Simulation summary

## Ge10SiC [Cm], neutral Si interstitial, 36-atom cell
GFN1-xTB (tight binding) results
density of states N(E) averaged over approximately E$_F$ ± 0.4 eV: 0.099 states/eV per atom

## V3SbRh12 [Im-3m]
DFT-PBEsol results
density of states N(E) averaged over approximately E$_F$ ± 0.4 eV: 0.783 states/eV per atom
energy relative to the composition-weighted average of VRh$_3$ and SbRh$_3$ in their Pm-3m forms: 2.097 meV atom⁻¹